{"formula": "CsPrC₂O₆", "sg": "#2", "xc": "r2SCAN+rVV10", "bulk elastic modulus [GPa]": 51}
{"formula": "BiYTe₃", "sg": "#160", "xc": "HSE06+D3", "V/N [Å³ per atom]": 32.0}
{"formula": "Cu₃Pd₄Si", "sg": "#139", "xc": "r2SCAN", "enthalpy of formation [eV/atom]": -0.32}
{"formula": "NiSr₄", "sg": "#64", "xc": "r2SCAN+rVV10", "V/N [Å³ per atom]": 43.9}
{"formula": "CdLiNaO₂", "sg": "#156", "xc": "r2SCAN", "computed Eg [eV]": 1.73}
{"formula": "Ga₄Ti₃", "sg": "#139", "xc": "r2SCAN", "V/N [Å³ per atom]": 16.0}
{"formula": "V3N2", "sg": "R-3c", "case": "interstitial Cl", "xc": "r2SCAN", "remark": "with one N atom pushed out of its site, with the framework broken", "binding energy Eb of one inserted Cl atom [eV]": -3.91}
{"formula": "pyrite-type MgSe₂", "sg": "#205", "xc": "r2SCAN", "bulk elastic modulus [GPa]": 55}